r2SCAN ΔSCF on r2SCAN+rVV10 geometries predicts that a surface Ti atom (bonded to 5 N, and to O of the adsorbate; 0.3 Å above the adsorbate-free surface's top heavy atom; one of 4 alike) beside intact adsorbed RuO4 on pristine TiN(100) (areal coverage of 0.86 per square nanometer) (remark: its lab check passed, but had no case like this; partly dissociated, with a bond stretched by over 18%) has a core-level Ti 2p3/2 binding-energy shift (relative to the substrate's own line) of 0.53 eV, an initial-state part of the Ti 2p3/2 shift (relative to the substrate's own line) of 0.05 eV and a final-state (screening) part of the Ti 2p3/2 shift (relative to the substrate's own line) of 0.48 eV.
r2SCAN ΔSCF on r2SCAN+rVV10 geometries gives a surface Ti atom (bonded to H and 8 Si, and to As of the adsorbate; level with the adsorbate-free surface's top heavy atom) beside reacted AsH3 (split into AsH2 (on Si and Ti) and H (on Si and Ti)) on clean C54-TiSi2(001) (areal coverage of 0.64 per square nanometer) (remark: its lab check passed, but had no case like this; the thin slab distorts; the surface is metastable, as it has a lower form; other products may be lower) a core-level Ti 2p3/2 binding-energy shift (relative to the substrate's own line) of 0.58 eV, an initial-state part of the Ti 2p3/2 shift (relative to the substrate's own line) of 0.92 eV and a final-state (screening) part of the Ti 2p3/2 shift (relative to the substrate's own line) of -0.34 eV.